DFT results

Al₃GaP₄ (P-43m), potassium-on-gallium substitution, ordered phase of the alloy; HSE; zero-phonon energy for electron capture at a centre of charge -1 0.96 eV; Franck-Condon shift dFC for capture of an electron by a center of charge -1 0.19 eV; average vibrational quantum for electron capture by a centre of charge -1 42 meV; lower-bound estimate of the Huang–Rhys parameter S for electron trapping in charge state -1 4.6; configuration-coordinate crossing-point barrier for electron capture by the -1 charge state 0.76 eV; photoluminescence peak energy for radiative recombination of a conduction-band electron with the defect in charge state -1 0.77 eV
ZrHfO₄ (Pc), cobalt-on-hafnium substitution, polar orthorhombic phase, Hf and Zr in alternate (001) planes, charge 0, spin 5/2, about C1 symmetry, nucleus: Co with 6 O at 1.96 to 2.09 Å, part of the defect and with the most spin; DD-PBE0 on HSE06 geometries (remark: not checked against measurements; a lower, rearranged state exists); e²Qq/h (⁵⁹Co) 190 MHz
amorphous HfAl2O5, reaction Al-O + HCl → Al-Cl + H-O of one molecule with one Al-O bond, at one 1.8 Å bond picked as typical, with the attacked Al bonded to 5 O, and the leaving O to 2 Al and 1 Hf at angles of 101° and 103° to the bond; rev-vdW-DF2 on r²SCAN+rVV10 geometries (remark: the same calculation in r2SCAN+rVV10 missed its lab check on reaction energies; a learned potential made the glass; other bonds change too; the search is unsure in glasses with a metal; the molecule falls apart with no barrier; the attacked bond doesn't fully break; includes a lasting rearrangement of the glass); E(product) − E(empty glass) − E(free molecule) 2.54 eV
zinc-blende GaAs (F-43m), Ga on As's site next to a vacancy of As, net spin 1 μB at charge 0 and 0 μB at charge -1, in a metastable form at charge -1; HSE06 + one-dimensional multiphonon theory (remark: other routes probably dominate; such values missed their lab check badly, and real capture can be far faster); direct multiphonon electron capture cross-section at 300 K, charge state 0 1.3e-21 cm²; direct multiphonon electron capture cross-section at 150 K, charge state 0 2.4e-24 cm²; direct multiphonon electron capture cross-section at 450 K, charge state 0 2.8e-20 cm²; Cn (300 K, direct multiphonon capture, defect charge q = 0 before capture) 5.9e-14 cm³/s; thermal activation energy of σn near 300 K, electron capture at q = 0 0.22 eV
non-crystalline In-Ga oxide of metal composition In:Ga = 1:1, O atom (bonded to 2 In and 1 Ga; 2.14 Å from the defect) at two interstitial H from a split H2 (charge 0; as one H on metal and a hydroxyl; the metals nearest to either H are In at 1.8 Å, Ga at 2.3 Å, In at 2.7 Å, In at 2.7 Å and In at 2.8 Å); r²SCAN (remark: not checked against measurements; a learned potential made the glass; with the core hole its sign may differ); O 1s BE shift (initial state only) vs. mean O BE of the defect-free film -0.05 eV; change in the atom's initial-state O 1s binding energy on introducing the defect 0.22 eV
the aqueous cleavage of the Si-N bond of Si(NH2)3-NH2 (a cluster model of silicon nitride) by OH⁻, 1 further explicit water, etchant at 1 mol/L, associative path; r²SCAN-D4/SMD//B3LYP-D4 (remark: this method missed its lab check; with so few waters the barrier may be far off; ωB97M-V's Si-N barriers are far below those from measured etch rates); Gibbs free energy barrier at 25 °C (largest rise from the reactants or any preceding minimum) 61.0 kJ/mol; base-10 logarithm of the per-bond Eyring rate in s⁻¹ at 25 °C and an etchant concentration of 1 mol L⁻¹ 2.1
Al₃Ir (P6₃/mmc), (01-12) face, isostructural with Na₃As, relaxed (1×1) slab 16.0 Å thick, cleaved at a 0.89 Å layer spacing, top and bottom each terminated with Ir and Al, for Al lying 0.50 Å deeper than the outermost atom; r²SCAN; outward relaxation relative to the bulk-terminated position 0.24 Å; in-plane displacement from the bulk position 0.35 Å; Bader charge 1.81 e; minimum Al-Ir distance 2.426 Å
diamond (Fd-3m) with 3.12% of the C atoms replaced by B (5.5×10²¹ cm⁻³), periodic charge-neutral doping, pristine r2SCAN lattice constants, SOC not included; TASK on r²SCAN geometries (remark: not checked against measurements); ΔE_VBM (doped minus undoped, host cores aligned) 0.403 eV; remaining spectral weight at the top of the valence band 95 %; B contribution to the valence band maximum 5.6 %; CBM energy of the doped crystal relative to the pristine CBM, after alignment at the host cores 0.268 eV; Bloch character retained by the conduction band edge 98 %; B contribution to the conduction band minimum 2.2 %